Task: estimate the DFT (r2SCAN) result for Nb2NiPd [P4/mmm, tetragonal].
Answer: mean Bader basin volume V_Bader of Nb 14.3 Å³, mean Bader basin volume V_Bader of Ni 14.1 Å³ and mean Bader basin volume V_Bader of Pd 17.6 Å³

Task: estimate the r²SCAN+U result for F9K3Mg2V [P-3m1, trigonal].
Answer: mean Bader basin volume V_Bader of K 17.4 Å³, mean Bader basin volume V_Bader of Mg 4.4 Å³, mean Bader basin volume V_Bader of V 9.9 Å³ and mean Bader basin volume V_Bader of F 13.9 Å³

Q: What does r²SCAN+rVV10 give for Rb2Ag2ZrS4 [C222]?
A: The mean Bader basin volume V_Bader of Rb is 28.3 Å³, the mean Bader basin volume V_Bader of Ag is 22.2 Å³, the mean Bader basin volume V_Bader of Zr is 13.8 Å³ and the mean Bader basin volume V_Bader of S is 31.9 Å³.

Task: estimate the DFT (r2SCAN) result for Au2Pd6Zr [P42/mnm, tetragonal].
Answer: mean Bader basin volume V_Bader of Zr 12.1 Å³, mean Bader basin volume V_Bader of Pd 15.9 Å³ and mean Bader basin volume V_Bader of Au 18.0 Å³